DFT results

Compound	Space group	Functional	Result
CaNiIn	C2/m	r²SCAN	nearest neighbours (Ni–Ni) 2.44 Å; nearest neighbours (Ni–In) 2.60 Å; nearest neighbours (Ca–Ni) 2.71 Å
K3Ti2Br9	P21	r2SCAN+U+rVV10	nearest neighbours (Ti–Br) 2.49 Å; nearest neighbours (K–Br) 3.31 Å
AgPH2Se4	P1, triclinic	r²SCAN	nearest neighbours (H–Se) 1.48 Å; nearest neighbours (P–Se) 2.15 Å; nearest neighbours (Ag–Se) 2.62 Å
RbCsGeI4	I4mm, tetragonal	r2SCAN+rVV10	nearest neighbours (Ge–I) 2.90 Å; nearest neighbours (Rb–I) 3.67 Å; nearest neighbours (Cs–I) 3.72 Å
ZnPd2Ti3	Pmmm, orthorhombic	r²SCAN	nearest neighbours (Ti–Pd) 2.78 Å; nearest neighbours (Ti–Zn) 2.78 Å
AlRb2CsAs2	Ibam, orthorhombic	r2SCAN+rVV10	nearest neighbours (Al–As) 2.55 Å; nearest neighbours (Rb–As) 3.38 Å; nearest neighbours (Cs–Cs) 3.42 Å
Ni2CuF6	P4_2/mnm, tetragonal	r2SCAN+U	nearest neighbours (Cu–F) 1.93 Å; nearest neighbours (Ni–F) 1.97 Å
C24H32N10NiO10	P-1, triclinic	r2SCAN+rVV10	nearest neighbours (Ni–N) 2.08 Å
AlSc3Si2	Immm, orthorhombic	r²SCAN	nearest neighbours (Al–Si) 2.71 Å; nearest neighbours (Sc–Si) 2.76 Å
FeYO3	R-3c, rhombohedral	r2SCAN+U	nearest neighbours (Fe–O) 1.99 Å; nearest neighbours (Y–O) 2.21 Å
Pt8Pd	I4/mmm, tetragonal	r²SCAN	nearest neighbours (Pd–Pt) 2.78 Å; nearest neighbours (Pt–Pt) 2.78 Å
AgPbPuO5	C2/c	r2SCAN+U	nearest neighbours (Pu–O) 1.81 Å; nearest neighbours (Ag–O) 2.14 Å; nearest neighbours (Pb–O) 2.36 Å
Ni2Sc5Te	I4/mcm, tetragonal	r²SCAN	nearest neighbours (Ni–Ni) 2.64 Å; nearest neighbours (Sc–Ni) 2.68 Å; nearest neighbours (Sc–Te) 3.02 Å
MnCo2CsBr8	R-3, rhombohedral	r2SCAN+U+rVV10	nearest neighbours (Co–Br) 2.36 Å; nearest neighbours (Mn–Br) 2.63 Å; nearest neighbours (Cs–Br) 3.80 Å
Sr2Cu3AuSb4	P-4m2	r²SCAN	nearest neighbours (Cu–Sb) 2.56 Å; nearest neighbours (Au–Sb) 2.75 Å; nearest neighbours (Sr–Sb) 3.46 Å
C15H17N3OS	P-1, triclinic	r2SCAN+rVV10	nearest neighbours (C–H) 1.08 Å; nearest neighbours (C–N) 1.30 Å; nearest neighbours (N–N) 1.35 Å; nearest neighbours (C–O) 1.36 Å; nearest neighbours (C–C) 1.38 Å; nearest neighbours (C–S) 1.73 Å
Rb8Sb2S	Immm, orthorhombic	r2SCAN+rVV10	nearest neighbours (Rb–S) 3.28 Å; nearest neighbours (Rb–Rb) 3.59 Å; nearest neighbours (Rb–Sb) 3.73 Å
LaNiPd2Ga4	R-3m	r²SCAN	nearest neighbours (Ni–Ga) 2.51 Å; nearest neighbours (Pd–Ga) 2.55 Å; nearest neighbours (La–Ga) 3.14 Å
Rb2KCdF6	P21/c	r²SCAN	nearest neighbours (Cd–F) 2.13 Å; nearest neighbours (K–F) 2.53 Å; nearest neighbours (Rb–F) 2.83 Å
Pt3NbTa2	Pmma, orthorhombic	r²SCAN	nearest neighbours (Pt–Pt) 2.79 Å; nearest neighbours (Ta–Ta) 2.79 Å; nearest neighbours (Nb–Nb) 2.80 Å
PdLaP	I4_1md, tetragonal	r²SCAN	nearest neighbours (Pd–P) 2.42 Å; nearest neighbours (La–P) 3.18 Å
SrNi2Cu	R3m	r²SCAN	nearest neighbours (Ni–Ni) 2.36 Å; nearest neighbours (Ni–Cu) 2.39 Å; nearest neighbours (Sr–Ni) 2.88 Å
BiIn	Cmce, orthorhombic	r2SCAN+rVV10	nearest neighbours (In–In) 3.16 Å; nearest neighbours (In–Bi) 3.28 Å
Rh4HfSc3	R-3m, rhombohedral	r²SCAN	nearest neighbours (Hf–Rh) 2.76 Å; nearest neighbours (Sc–Rh) 2.77 Å
GdScO3	Imma	r²SCAN	nearest neighbours (Sc–O) 2.07 Å; nearest neighbours (Gd–O) 2.24 Å
Ba2N2Te	C2/m, monoclinic	r2SCAN+rVV10	nearest neighbours (N–N) 1.24 Å; nearest neighbours (Ba–N) 2.74 Å; nearest neighbours (Ba–Te) 3.40 Å
La2Pt3AgGe4	P-4m2	r²SCAN	nearest neighbours (Pt–Ge) 2.49 Å; nearest neighbours (Ag–Ge) 2.61 Å; nearest neighbours (La–Ge) 3.32 Å
MgPtAl	P-62m	r²SCAN	nearest neighbours (Pt–Al) 2.51 Å; nearest neighbours (Mg–Pt) 2.73 Å
Au2Y6C	P2_1/c, monoclinic	r²SCAN	nearest neighbours (Y–C) 2.45 Å; nearest neighbours (Y–Au) 2.91 Å
PtNiLa2C	P4/mmm, tetragonal	r²SCAN	nearest neighbours (Ni–C) 1.81 Å; nearest neighbours (La–C) 2.66 Å; nearest neighbours (La–Pt) 3.21 Å
Zr3BrCl7	P3m1, trigonal	r2SCAN+rVV10	nearest neighbours (Zr–Cl) 2.52 Å; nearest neighbours (Zr–Br) 2.72 Å
Au2RhBa6	P2_1/c, monoclinic	r²SCAN	nearest neighbours (Ba–Rh) 2.96 Å; nearest neighbours (Ba–Au) 3.33 Å